4H-silicon carbide (P6_3mc, hexagonal), nickel interstitial defect, 4H, charge state +1, 1 unpaired electron(s) / HSE06 (partly with r2SCAN force constants) + T-matrix (remark: not checked against measurements; the defect's scattering is probably a little low; a charged defect's resonance can depend on the cell's size; leaves out scattering by the defect's spin or reorientation; rough, as its electronic state depends on the k-points) / lowest phonon resonance frequency (sharp or broad resonance) in the scattering phase shifts 3.6 THz